Computed values

We ran r2SCAN on triclinic Ag2In9Pb in P1, triclinic (middle pair) (remark: doubtful: the k-mesh, or the interpolation on it, may be too coarse) and found that its defect pairing energy (negative when pairing is favourable) is -0.110 eV.